Calculated properties

4H-CSi, Li at the Si position, 4H polytype, quasi-cubic (k) Si site, charge -3 by hybrid DFT (HSE06) -> Li self-force constant along the softest principal axis 6.6 eV/Å², on-site IFC of Li (intermediate axis) 7.5 eV/Å², on-site spring constant k$_{max}$ of lithium in the direction of greatest stiffness 7.5 eV/Å²
gaseous MgCp(SH), name: (cyclopentadienyl)(sulfanyl)magnesium by binary-encounter-Bethe (BEB) theory on Hartree-Fock orbitals with an ωB97M-V threshold (remark: not checked against measurements) -> total ionization cross section at an incident electron energy of 70 eV 17.2 Å², total ionization cross section at an incident electron energy of 100 eV 16.4 Å², total ionization cross section at an incident electron energy of 200 eV 12.5 Å², total ionization cross section at an incident electron energy of 500 eV 7.16 Å², total ionization cross section at an incident electron energy of 1000 eV 4.30 Å²
the gas-phase reaction [ZnClBr]2 → 2 ZnClBr by ωB97M-V//PBE0-D3(BJ) (remark: not checked against measurements) -> heat of dissociation at 298 K 86.7 kJ/mol, ΔG$_r$ at 298 K and 1 bar 43 kJ/mol, ΔG$_r$ at 500 K and 1 bar 11 kJ/mol, ΔG$_r$ at 700 K and 1 bar -21 kJ/mol
O-vacancy defect in amorphous In$_2$O$_3$, 180-atom sample no. 1 by DFT (r2SCAN) (remark: a learned potential made the glass; not checked against measurements) -> mean energy over all O sites relative to the most stable form found, charge +2, each only locally relaxed 1.24 eV, standard deviation of the energy among all O sites at charge state +2 after local relaxation only 0.65 eV